DFT results

At the r2SCAN meta-GGA level, La2Pt2Au3 (C2/m) shows a volume-normalized absorption cross section of a small nanosphere in water (400–700 nm) of 15 μm²/μm³ and a volume-normalized absorption cross section of a small nanosphere in water (700–1350 nm) of 6.9 μm²/μm³.
According to r2SCAN meta-GGA, the titanium molybdenum carbide Ti₂MoC₂ (C2/m) has a volume-normalized absorption cross section of a small nanosphere in water (400–700 nm) of 14 μm²/μm³ and a volume-normalized absorption cross section of a small nanosphere in water (700–1350 nm) of 5.8 μm²/μm³.
According to r2SCAN meta-GGA, Nb2Ni2In (P4/mbm) has a volume-normalized absorption cross section of a small nanosphere in water (400–700 nm) of 11 μm²/μm³ and a volume-normalized absorption cross section of a small nanosphere in water (700–1350 nm) of 3.8 μm²/μm³.
According to r2SCAN meta-GGA, the palladium platinum antimonide PdPt₆Sb₂ (Immm) has a volume-normalized absorption cross section of a small nanosphere in water (400–700 nm) of 17 μm²/μm³ and a volume-normalized absorption cross section of a small nanosphere in water (700–1350 nm) of 4.4 μm²/μm³.
According to r²SCAN+rVV10, SrLa3Se4 (Cmmm) has a volume-normalized absorption cross section of a small nanosphere in water (400–700 nm) of 21 μm²/μm³ and a volume-normalized absorption cross section of a small nanosphere in water (700–1350 nm) of 29 μm²/μm³.
At the r2SCAN meta-GGA level, MgCu₂Zn intermetallic (P4/mmm) shows a volume-normalized absorption cross section of a small nanosphere in water (400–700 nm) of 18 μm²/μm³ and a volume-normalized absorption cross section of a small nanosphere in water (700–1350 nm) of 1.7 μm²/μm³.
At the r²SCAN+rVV10 level, Y₄GeSbTe₂ (P2/m) shows a volume-normalized absorption cross section of a small nanosphere in water (400–700 nm) of 13 μm²/μm³ and a volume-normalized absorption cross section of a small nanosphere in water (700–1350 nm) of 4.7 μm²/μm³.
According to r2SCAN meta-GGA, NiRu₄Al₅ intermetallic (P4/mmm) has a volume-normalized absorption cross section of a small nanosphere in water (400–700 nm) of 25 μm²/μm³ and a volume-normalized absorption cross section of a small nanosphere in water (700–1350 nm) of 6.1 μm²/μm³.
According to r2SCAN meta-GGA, Pt₂Al intermetallic (Pmma) has a volume-normalized absorption cross section of a small nanosphere in water (400–700 nm) of 12 μm²/μm³ and a volume-normalized absorption cross section of a small nanosphere in water (700–1350 nm) of 2.6 μm²/μm³.
At the r2SCAN meta-GGA level, Sr2AgGaN (P21/m) shows a volume-normalized absorption cross section of a small nanosphere in water (400–700 nm) of 31 μm²/μm³ and a volume-normalized absorption cross section of a small nanosphere in water (700–1350 nm) of 9.7 μm²/μm³.
According to r2SCAN meta-GGA, Pt3Cu2Ag (P-3m1) has a volume-normalized absorption cross section of a small nanosphere in water (400–700 nm) of 19 μm²/μm³ and a volume-normalized absorption cross section of a small nanosphere in water (700–1350 nm) of 3.6 μm²/μm³.
According to r2SCAN meta-GGA, Pt₂LaGeSi (P4/nmm) has a volume-normalized absorption cross section of a small nanosphere in water (400–700 nm) of 22 μm²/μm³ and a volume-normalized absorption cross section of a small nanosphere in water (700–1350 nm) of 6.2 μm²/μm³.
According to r2SCAN meta-GGA, Y₂Ir₂Al intermetallic (Immm) has a volume-normalized absorption cross section of a small nanosphere in water (400–700 nm) of 15 μm²/μm³ and a volume-normalized absorption cross section of a small nanosphere in water (700–1350 nm) of 5.7 μm²/μm³.
According to r2SCAN meta-GGA, YNi₃Al₂ intermetallic (P6/mmm) has a volume-normalized absorption cross section of a small nanosphere in water (400–700 nm) of 21 μm²/μm³ and a volume-normalized absorption cross section of a small nanosphere in water (700–1350 nm) of 4.5 μm²/μm³.
According to r2SCAN meta-GGA, Mg2Zr2Pd3 (R3m) has a volume-normalized absorption cross section of a small nanosphere in water (400–700 nm) of 20 μm²/μm³ and a volume-normalized absorption cross section of a small nanosphere in water (700–1350 nm) of 6.6 μm²/μm³.
At the r2SCAN meta-GGA level, TiRhIn intermetallic (P-62m) shows a volume-normalized absorption cross section of a small nanosphere in water (400–700 nm) of 12 μm²/μm³ and a volume-normalized absorption cross section of a small nanosphere in water (700–1350 nm) of 3.3 μm²/μm³.